| formula | symmetry | system | method | theoretical direct gap Eg,dir [eV] |
|---|---|---|---|---|
| KSr2O6I | R-3 | biaxial ε∥ = -0.75%, (11-20) plane | HSE06 hybrid DFT | 5.107 |
| CaZn2S2Te | P3m1 | - | r2SCAN meta-GGA | 0.893 |
| ScAlN2 | Pmm2 | - | HSE06 hybrid DFT | 1.968 |
| AuRhS2 | R-3m | - | evGW@r2SCAN | 1.955 |